{"formula": "Ta3Se4", "sg": "C2/m", "xc": "PET-OMat-S (machine-learned potential)", "VRH shear modulus G [GPa]": 52.29, "Hill-averaged Young's modulus [GPa]": 133.6}
{"formula": "FeB-type PtY", "case": "-2.4% [001] uniaxial strain", "xc": "DFT (r2SCAN)", "maximum distance from Pt to its first-shell neighbors [Å]": 3.012, "strain averaged over the two transverse directions [%]": 0.939}
{"formula": "cubic SrSnO3", "sg": "Pm-3m", "xc": "DFT (PBE)", "bulk modulus B0 [GPa]": 142}
{"formula": "Al4Ni3Pt", "sg": "P4/mmm, no. 123", "case": "+2% biaxial strain parallel to (100)", "xc": "DFT (PBE)", "D(E) averaged from about 0.2 eV below to about 0.2 eV above EF [states/eV per atom]": 0.418, "strain energy per atom [meV atom⁻¹]": 3.987, "average in-plane stress (tensile positive) [GPa]": 2.384}
{"formula": "Cr2S4Ti", "sg": "C2/m, no. 12", "case": "under uniaxial strain of +2% in the [001] direction, other dimensions fixed", "xc": "DFT (PBEsol)", "total magnetic moment per atom [μ_B/atom]": 0.86}
{"formula": "GaInS3", "sg": "R-3, no. 148", "case": "under uniaxial strain of +1.5% in the [0001] direction, other dimensions fixed", "xc": "DFT (PBE)", "mean nearest-neighbour distance [Å]": 2.482, "shortest center-to-vertex distance in the S coordination polyhedron [Å]": 2.457, "maximum distance from S to its first-shell neighbors [Å]": 2.776}
{"formula": "CSi3", "sg": "R-3m, no. 166", "xc": "DFT (r2SCAN)", "remark": "doubtful: differences from other cells or methods may come from unequal k-meshes, smearings or other settings; without LO-TO splitting", "top zone-centre optical mode [cm⁻¹]": 656}
{"formula": "InN3ScY", "sg": "P3m1, no. 156", "case": "-0.8% biaxial strain parallel to (11-20)", "xc": "DFT (PBEsol)", "perpendicular strain ε⊥ along the (11-20) normal [%]": 0.486}
{"formula": "rock-salt HfC", "sg": "Fm-3m", "case": "at 10 GPa", "xc": "DFT (PBEsol)", "remark": "without LO-TO splitting", "top zone-centre optical mode [cm⁻¹]": 487}
{"formula": "AlN", "sg": "Fm-3m", "case": "-1.5% biaxial strain in the (110) plane", "expt.": "unstrained AlN (wurtzite, P63mc): band gap = 6.23 eV (direct)", "xc": "GW (G₀W₀@PBE)", "calculated bandgap [eV]": 5.96}
{"formula": "AsO6PbSb", "sg": "P312, no. 149", "xc": "DFT (PBE)", "direction-averaged hole mass mh (harmonic mean) [m_e]": 0.675}
{"formula": "CdPb2S2Se", "sg": "P3m1, no. 156", "xc": "GW (G₀W₀@PBE)", "calculated lowest direct band-gap energy E_dir [eV]": 1.145}